Relaxed structures from a DFT study of these cases:
- an N vacancy with added 2 H near the interface of Si2N2O on Si(001)
- an N vacancy near the interface of Si2N2O on Si(001)

They can include metastable forms and reference structures, such as a clean host or a free molecule. Learned potentials proposed many of the starting structures, and made any amorphous part.

A periodic cell (H10N49O25Si161, charge -1), relaxed in HSE06:
245
Lattice="11.5491 0 0 0 11.5491 0 -0.0578 0.2343 28.0609" pbc="T T T"
O 7.34 7.508 0.059
N 11.344 0.209 0.157
N 3.529 3.291 0.394
Si 9.525 3.929 0.745
Si 6.58 11.518 0.717
Si 5.883 7.649 0.829
Si 1.385 0.306 0.9
Si 1.352 7.742 0.901
Si 9.722 0.104 0.966
Si 5.115 3.687 0.965
Si 10.47 7.809 1.015
Si 2.104 3.998 1.153
Si 1.89 9.785 2.042
Si 9.625 5.878 2.108
Si 5.969 9.65 2.094
Si 5.847 1.82 2.163
Si 5.582 5.731 2.182
Si 9.545 2.064 2.253
Si 9.76 9.69 2.256
Si 1.679 2.067 2.42
Si 1.92 5.966 2.368
Si 3.897 9.762 3.37
Si 3.814 1.917 3.497
Si 7.635 5.827 3.454
Si 7.657 2.006 3.622
Si 11.475 5.777 3.611
Si 7.786 9.626 3.572
Si 0.091 9.747 3.622
Si 3.825 5.941 3.69
Si 11.367 2.044 3.752
Si 3.821 0.044 4.887
Si 3.83 3.89 4.868
Si 7.672 3.957 4.914
Si 7.676 7.716 4.916
Si 11.526 7.77 4.92
Si 3.856 7.91 4.909
Si 7.697 11.586 4.92
Si 11.505 0.076 5.019
Si 11.469 3.95 5.06
Si 1.918 0.078 6.297
Si 5.747 0.067 6.256
Si 1.925 3.905 6.271
Si 5.735 3.948 6.256
Si 1.916 7.799 6.268
Si 5.754 7.816 6.292
Si 9.595 7.759 6.298
Si 9.571 11.599 6.344
Si 9.535 3.951 6.354
Si 1.907 2.006 7.649
Si 5.742 2.015 7.61
Si 1.928 5.843 7.603
Si 5.716 5.863 7.632
Si 9.558 2.003 7.674
Si 9.573 5.861 7.697
Si 1.882 9.708 7.654
Si 5.741 9.731 7.661
Si 9.56 9.679 7.69
Si 3.826 2.034 8.995
Si 7.629 2.009 9.023
Si 11.513 2.012 8.993
Si 0.002 5.821 8.974
Si 3.803 5.841 9.009
Si 7.626 5.867 9.024
Si 3.808 9.727 9.018
Si 7.632 9.723 9.05
Si 11.515 9.699 9.019
Si -0.007 7.735 10.322
Si 3.796 7.774 10.336
Si 3.806 0.135 10.364
Si 7.623 0.106 10.409
Si 11.506 0.102 10.357
Si 3.786 3.928 10.403
Si 7.619 3.933 10.387
Si 11.522 3.921 10.381
Si 7.613 7.787 10.38
Si 9.603 7.753 11.632
Si 1.881 0.176 11.721
Si 9.569 3.93 11.713
Si 5.676 7.748 11.727
Si 1.894 7.779 11.708
Si 9.584 11.645 11.714
Si 5.687 0.12 11.778
Si 1.866 3.926 11.804
Si 5.698 3.918 11.775
Si 9.533 5.878 13.034
Si 5.631 9.684 13.034
Si 9.639 9.662 12.974
Si 1.874 9.763 12.972
Si 9.583 2.012 13.089
Si 5.681 5.837 13.13
Si 1.887 5.89 13.126
Si 1.849 2.022 13.235
Si 5.69 2.034 13.205
Si 7.651 9.546 14.178
Si 7.633 5.813 14.441
Si 11.44 6.018 14.373
Si 3.693 9.701 14.414
Si 0.009 9.86 14.353
Si 7.693 1.977 14.477
Si 3.78 2.006 14.647
Si 11.412 2.09 14.576
Si 3.792 5.816 14.558
Si 7.653 11.398 15.515
Si 7.542 7.774 15.723
Si 11.468 7.989 15.704
Si 11.439 4.168 15.774
Si 3.642 7.8 15.82
Si 7.762 3.927 15.857
Si 3.797 11.524 15.906
Si 11.383 11.656 15.907
Si 3.757 3.949 16.078
Si 5.863 10.713 16.833
Si 9.482 8.27 16.914
Si 5.593 8.196 17.057
Si 9.324 11.183 17.132
Si 5.87 3.68 17.214
Si 1.683 7.515 17.2
Si 1.782 11.438 17.22
Si 1.674 4.37 17.279
Si 9.651 4.474 17.273
H 1.554 9.956 17.303
O 9.239 1.055 17.982
N 1.531 5.936 18.022
N 9.05 9.662 18.005
N 6.143 2.224 18.217
H 9.972 3.397 18.225
O 1.307 3.239 18.411
O 5.293 7.273 18.414
Si 9.697 6.628 18.466
Si 6.242 0.52 18.641
N 6.276 4.707 18.601
N 1.911 0.547 18.817
H 2.985 9.692 18.909
N 8.223 7.253 19.11
Si 1.825 8.836 19.134
Si 5.462 5.985 19.411
N 4.935 11.289 19.395
Si 8.849 1.481 19.489
Si 1.717 2.132 19.507
Si 6.658 3.284 19.484
Si 8.226 8.965 19.487
N 10.995 6.967 19.629
Si 1.034 6.316 19.678
Si 3.424 0.388 19.761
O 0.424 9.456 19.78
N 7.504 0.507 19.863
N 3.399 2.124 19.903
H 7.816 6.774 19.907
N 8.259 3.048 19.958
N 4.068 5.146 19.98
O 6.77 9.452 20.022
N 2.192 7.591 20.305
O 10.148 1.174 20.402
Si 4.133 3.463 20.636
Si 10.958 8.429 20.6
O 5.725 3.151 20.824
N 1.285 5.149 20.825
O 6.251 6.449 20.802
N 9.363 8.959 20.828
Si 5.13 10.167 20.791
N 0.857 2.399 21.022
N 3.308 10.781 20.992
Si 2.941 5.49 21.224
N 4.687 8.547 21.451
Si 7.403 0.324 21.571
Si 10.855 2.027 21.588
Si 8.447 3.257 21.676
O 10.062 3.453 21.792
Si 3.038 8.069 21.815
Si 1.409 3.794 21.87
N 3.117 3.887 21.9
N 5.89 11.219 21.997
H 7.732 4.438 22.135
Si 5.908 7.466 22.058
O -0.017 8.179 22.111
N 8.612 10.973 22.341
Si 8.719 9.296 22.391
N 8.024 1.762 22.457
Si 2.638 10.786 22.489
N 3.006 6.531 22.555
N 7.25 8.394 22.678
O 1.227 11.51 22.741
N 2.495 9.177 22.984
H 5.925 2.545 23.138
N 10.758 1.341 23.179
Si 5.202 0.268 23.423
Si 9.118 0.704 23.368
N 5.146 1.982 23.436
N 5.381 6.387 23.449
N 0.81 4.216 23.468
O 3.648 11.431 23.565
Si 11.099 8.035 23.674
H 7.036 8.528 23.664
N 9.765 9.134 23.846
Si 0.84 1.077 23.851
O 7.944 6.027 23.863
N 10.524 6.462 23.909
N 2.191 2.158 23.968
Si 3.78 5.955 23.989
Si 3.859 2.587 24.321
Si 11.313 5.072 24.412
N 3.505 4.305 24.492
Si 6.521 5.987 24.602
Si 2.114 9.293 24.633
Si 1.892 3.696 24.731
Si 9.207 5.927 24.815
N 0.837 8.118 24.829
H 1.536 10.57 24.911
N 8.606 11.598 24.905
N 9.876 4.348 25.041
N 5.761 11.356 24.974
Si 9.26 10.045 25.229
O 6.55 4.526 25.298
H 5.417 10.453 25.275
O 0.575 0.72 25.42
N 3.218 6.79 25.411
O 6.455 7.18 25.722
N 0.73 5.447 25.845
O 3.358 9.322 25.753
Si 1.518 6.932 25.858
N 4.138 2.034 25.982
Si 5.493 1.019 26.136
O 8.143 9.201 26.073
N 6.917 2.008 26.193
O 8.919 6.689 26.224
O 10.456 10.48 26.259
Si 8.29 0.991 26.364
N 9.822 1.754 26.371
N 1.656 3.187 26.385
Si 10.999 0.473 26.521
Si 9.782 3.446 26.479
Si 6.911 3.666 26.641
Si 7.721 7.733 26.569
Si 3.515 7.964 26.64
Si 2.969 2.386 27.172
Si 0.829 4.384 27.273
N 8.405 3.924 27.404
N 1.962 7.634 27.387
O 5.818 4.232 27.645
O 5.436 11.766 27.562
N 10.813 4.003 27.725
O 4.687 8.051 27.72
H 10 8.169 27.667
O 2.433 0.974 27.825
N 8.161 0.287 28.007

A periodic cell (H10N49O25Si161, charge +1), relaxed in HSE06:
245
Lattice="11.5491 0 0 0 11.5491 0 -0.0578 0.2343 28.0609" pbc="T T T"
O 7.354 7.507 0.089
N 11.326 0.235 0.169
N 3.508 3.335 0.384
Si 9.505 3.914 0.731
Si 6.549 11.503 0.679
Si 1.379 0.338 0.896
Si 5.107 3.702 0.943
Si 5.894 7.645 0.857
Si 1.361 7.774 0.91
Si 9.704 0.103 0.982
Si 10.476 7.806 1.007
Si 2.083 4.023 1.16
Si 1.888 9.81 2.043
Si 5.82 1.811 2.123
Si 9.624 5.867 2.093
Si 5.962 9.653 2.095
Si 5.589 5.721 2.186
Si 9.528 2.061 2.255
Si 9.754 9.678 2.253
Si 1.67 2.083 2.42
Si 1.922 5.988 2.37
Si 7.642 5.808 3.45
Si 3.893 9.752 3.371
Si 3.806 1.907 3.487
Si 7.629 1.983 3.6
Si 11.474 5.769 3.602
Si 7.783 9.611 3.568
Si 0.087 9.741 3.618
Si 11.357 2.035 3.749
Si 3.827 5.927 3.69
Si 3.829 3.873 4.863
Si 7.666 3.932 4.9
Si 7.676 7.696 4.911
Si 11.525 7.757 4.915
Si 3.859 7.893 4.911
Si 3.819 11.581 4.88
Si 7.693 11.569 4.909
Si 11.503 0.065 5.014
Si 11.47 3.94 5.053
Si 5.735 3.922 6.246
Si 5.746 11.588 6.245
Si 1.918 0.053 6.291
Si 1.924 3.88 6.267
Si 9.533 3.923 6.34
Si 9.595 7.734 6.295
Si 1.916 7.771 6.266
Si 5.759 7.787 6.293
Si 9.569 11.577 6.334
Si 1.911 1.977 7.642
Si 5.745 1.984 7.593
Si 1.929 5.812 7.606
Si 5.723 5.826 7.631
Si 1.886 9.68 7.649
Si 9.565 1.975 7.662
Si 9.573 5.827 7.691
Si 5.748 9.704 7.656
Si 9.563 9.655 7.682
Si 3.835 1.995 8.98
Si 7.633 1.968 8.999
Si 11.517 1.974 8.984
Si -0.001 5.779 8.976
Si 3.811 5.797 9.007
Si 7.633 5.814 9.026
Si 3.815 9.689 9.011
Si 7.64 9.69 9.045
Si 11.517 9.665 9.013
Si -0.011 7.697 10.317
Si 3.81 7.731 10.327
Si 3.823 0.098 10.353
Si 3.801 3.875 10.398
Si 7.629 3.864 10.385
Si 11.526 3.87 10.383
Si 7.621 7.743 10.364
Si 7.637 11.628 10.399
Si 11.514 11.615 10.351
Si 9.598 7.698 11.631
Si 1.897 0.132 11.704
Si 9.576 3.837 11.721
Si 1.902 7.723 11.688
Si 5.693 7.701 11.717
Si 9.593 11.607 11.711
Si 1.881 3.863 11.795
Si 5.711 3.854 11.776
Si 5.705 11.636 11.767
Si 1.895 9.713 12.938
Si 9.511 5.794 13.002
Si 5.665 9.648 13.008
Si 9.616 9.622 12.957
Si 9.619 1.932 13.146
Si 1.9 5.828 13.1
Si 5.709 5.781 13.11
Si 1.875 1.957 13.239
Si 5.715 1.976 13.228
Si 7.652 9.519 14.206
Si 11.428 5.875 14.302
Si 0.012 9.764 14.286
Si 7.641 5.746 14.45
Si 3.726 9.654 14.364
Si 7.713 1.921 14.518
Si 3.818 5.755 14.517
Si 11.486 1.986 14.642
Si 3.787 1.965 14.671
Si 11.422 7.86 15.56
Si 7.659 11.351 15.586
Si 7.556 7.72 15.716
Si 3.724 7.76 15.748
Si 11.496 4.103 15.805
Si 7.79 3.872 15.891
Si 3.857 11.431 15.9
Si 11.406 11.453 15.938
Si 3.788 3.931 16.082
Si 1.705 7.449 16.937
Si 9.511 8.18 16.883
Si 5.873 10.673 16.925
Si 5.623 8.155 17.062
Si 5.882 3.653 17.235
Si 9.351 11.103 17.176
Si 1.858 11.479 17.231
Si 9.706 4.396 17.298
Si 1.745 4.45 17.292
H 1.427 8.486 17.94
O 9.309 0.976 18.026
N 1.63 6.05 17.994
N 9.098 9.563 18.022
N 6.088 2.193 18.278
H 10.032 3.326 18.258
H 2.111 10.023 18.266
O 5.329 7.264 18.439
O 1.394 3.444 18.525
Si 9.768 6.563 18.451
N 6.304 4.689 18.618
Si 6.178 0.506 18.745
N 1.961 0.794 18.667
N 8.279 7.148 19.112
Si 5.523 5.981 19.431
Si 8.878 1.473 19.5
Si 1.739 2.271 19.548
Si 6.659 3.27 19.509
Si 8.316 8.849 19.466
Si 1.137 6.52 19.628
N 11.047 7.029 19.603
N 4.87 11.238 19.622
Si 1.71 9.515 19.72
Si 3.354 0.411 19.762
N 7.518 0.499 19.886
H 7.938 6.679 19.945
O 6.842 9.415 19.921
O 0.114 9.625 19.877
N 3.397 2.104 20.045
N 8.261 3.032 19.965
N 4.131 5.154 20.018
N 2.172 7.942 20.258
O 10.164 1.22 20.452
N 2.518 10.703 20.635
Si 4.16 3.463 20.72
Si 10.878 8.396 20.664
N 1.367 5.347 20.804
O 6.287 6.489 20.83
Si 5.554 10.038 20.767
O 5.748 3.154 20.862
N 9.276 8.834 20.906
N 0.83 2.533 21.027
Si 3.022 5.512 21.254
N 4.762 8.621 21.432
Si 7.516 0.364 21.602
Si 10.848 2.114 21.63
Si 8.437 3.288 21.685
O 10.044 3.535 21.799
Si 1.369 3.953 21.848
Si 3.116 8.168 21.792
N 3.087 3.935 21.917
N 6.048 11.168 22.001
H 7.69 4.459 22.117
Si 5.935 7.468 22.108
O -0.001 8.222 22.138
Si 2.436 10.827 22.318
N 8.742 11.006 22.331
N 8.059 1.792 22.491
N 3.084 6.632 22.51
Si 8.724 9.322 22.458
O 3.637 0.214 22.74
N 7.206 8.497 22.715
O 1.089 11.476 22.86
N 2.6 9.287 22.968
Si 5.157 0.36 23.24
N 10.76 1.458 23.237
Si 9.154 0.74 23.418
N 5.18 2.072 23.399
H 6.058 2.566 23.465
N 0.826 4.31 23.471
N 5.397 6.415 23.467
H 6.843 8.824 23.61
Si 11.118 8.091 23.713
Si 0.825 1.133 23.913
O 7.952 6.07 23.859
N 10.54 6.522 23.934
N 9.764 9.154 23.887
N 2.207 2.176 23.975
Si 3.789 6.01 23.997
Si 3.881 2.639 24.322
N 3.512 4.354 24.464
Si 11.326 5.136 24.452
Si 6.538 5.991 24.621
Si 2.203 9.366 24.634
Si 1.907 3.727 24.707
Si 9.213 5.965 24.82
N 0.893 8.221 24.815
N 5.423 11.384 24.829
H 1.769 10.701 24.925
N 8.535 11.588 24.902
N 9.885 4.384 25.03
H 5.218 10.442 25.132
O 6.56 4.502 25.254
Si 9.229 10.056 25.264
N 3.212 6.826 25.404
O 0.584 0.741 25.466
O 3.458 9.326 25.729
O 6.447 7.151 25.762
N 0.689 5.551 25.891
Si 1.519 7.008 25.874
N 4.131 2.098 25.983
Si 5.426 1.002 26.084
N 6.873 1.975 26.145
O 8.107 9.206 26.086
O 8.917 6.704 26.234
N 9.8 1.758 26.321
O 10.432 10.511 26.263
Si 8.266 0.998 26.373
N 1.646 3.266 26.358
Si 10.983 0.497 26.545
Si 9.77 3.454 26.455
Si 6.887 3.638 26.615
Si 7.711 7.733 26.597
Si 3.548 7.979 26.652
Si 2.946 2.447 27.166
Si 0.804 4.437 27.28
N 8.382 3.896 27.377
N 1.985 7.706 27.386
O 5.454 11.685 27.469
O 5.793 4.225 27.604
N 10.795 3.997 27.705
O 4.712 8.038 27.731
H 10.014 8.174 27.657
O 2.404 1.027 27.798
N 8.147 0.301 28.003
